DFT results

At the HSE06 level, FeVTe2 (P-3m1, trigonal) shows a calculated least direct gap of 1.20 eV, a density of 6.47 g/cm³ and an energy above competing phases of 29 meV/atom.